beta-Ga2O3 in No. 12, defect pair of an In-on-Ga substitution and a S-on-O substitution by DFT-HSE06 (remark: shallow levels aren't counted) → lowest stable charge state q_min 0 e